First-principles data

Q: What does DFT-r2SCAN give for half-Heusler PrNiBi?
A: The B0 is 80 GPa.

Q: What does r2SCAN+D4 give for Si8Se7S in P-1, triclinic?
A: The B0 is 26 GPa.

Measurements on GaN (P63mc) find a band gap of 3.44 eV (wurtzite, 300 K) and a band gap of 3.3 eV (298 K).
Task: estimate the QSGW with the vertex result for wurtzite gallium(III) nitride.
Answer: quasiparticle band gap from QSGW including vertex corrections 3.89 eV and Eg^dir (QSGW + vertex) 3.89 eV

Q: What does r2SCAN+rVV10 give for the (131) surface of CsBaI3 in Cmcm?
A: The surface energy σ is 0.25 J/m^2.

Q: What does DFT-r2SCAN give for Gd3N2S in P-3m1?
A: The V/N is 17.4 Å3/atom.

Task: estimate the DFT-r2SCAN result for the Be8Cd7PbSn16P32(110) surface in P-4, tetragonal.
Answer: surface energy σ 0.72 J/m^2

Q: What does DFT-HSE06 give for Mg(ClO4)2·2H2O in C2/m?
A: The theoretical smallest direct gap is 7.86 eV.

Q: What does DFT-r2SCAN give for the Sr2NiTaO6(001) surface in I4/m, tetragonal?
A: The surface energy σ is 1.22 J/m^2.

Task: estimate the r2SCAN+rVV10 result for the (100) surface of Ga7SbSe20 in Cm.
Answer: surface energy σ 0.16 J/m^2

Q: What does DFT-r2SCAN give for CdAs in Pbca, orthorhombic?
A: The V/N is 23.9 Å3/atom.

Q: What does DFT-r2SCAN give for Cu2MgGeSe4 in I-4, tetragonal?
A: The magnetization M is 0.00 μ_B/atom.

Task: estimate the RPBE result for C15 CaPt2 (remark: +0.75 eV on another face).
Answer: ΔE_ads(CH3) at the RPBE level -0.07 eV